With r²SCAN, we obtain for manganese thiophosphate in C2/m, monoclinic (+2% biaxial (001) strain at constant perpendicular cell length) a calculated band gap of 1.8 eV. Measurements on unstrained MnPS3 (monoclinic, C2/m) find a band gap of 3.0 eV.
With PET-MAD-S 1.6 (machine-learned potential), we obtain for Au4NF in P-43m, cubic (under 5 GPa pressure) a volume of 18 Å³ per atom.
With r²SCAN, we obtain for marcasite-type osmium diphosphide in Pnnm, orthorhombic ([100] axis strained uniaxially by +1%) (remark: doubtful) a static permittivity of 28.
With MACE-MPA-0 (machine-learned potential), we obtain for Al3CuNi2 in Pm, monoclinic a shear modulus (Hill average) of 52.46 GPa and a Young's modulus (Hill average) of 138.6 GPa.
With vdW-DF-cx, we obtain for SnGeO3 in C2/m, monoclinic (+1.5% biaxial (001) strain at constant perpendicular cell length) a hole mass (harmonic mean over directions) of 0.506 m_e.
With r2SCAN+D3(BJ), we obtain for Sc4O3S3 in P2/m, monoclinic (under 16 GPa pressure) a calculated band gap of 0.0 eV.
With GW (G0W0 from PBE), we obtain for wurtzite carborundum a calculated smallest direct gap of 4.987 eV. In the lab, SiC (cubic, F-43m) shows a smallest direct gap of 6.0 eV (300 K).
Calculations on M'-yttrium orthotantalate in P2/c, monoclinic (+0.8% biaxial strain parallel to (001)) with PBEsol yield an energy relative to the unstrained cell of 1.388 meV/atom and a mean in-plane stress, positive in tension of 2.069 GPa.
With LDA, we obtain for P4Te3 in R-3m, rhombohedral (remark: doubtful) a density of states within about 0.2 eV of the Fermi level of 0.194 states/eV per atom.
With PBEsol, we obtain for TiSiN2O in Cc, monoclinic (-1.2% biaxial strain parallel to (001)) a longest distance from Si to its first shell of neighbours of 1.732 Å and a strain normal to the (001) plane of 0.899 %.
Calculations on ordered K0.25Li1.75O in P-43m, cubic with PBE yield a density of 2.048 g/cm³, a mean distance to the nearest neighbour of 2.090 Å, a lattice constant a of 4.973 Å and a mean distance from the K site to its 10 nearest neighbours of 2.434 Å.
With r²SCAN, we obtain for CaCuP in P63/mmc (+0.5% biaxial strain in the (0001) plane) an energy relative to the unstrained cell of 0.452 meV/atom and a mean in-plane stress, positive in tension of 1.053 GPa.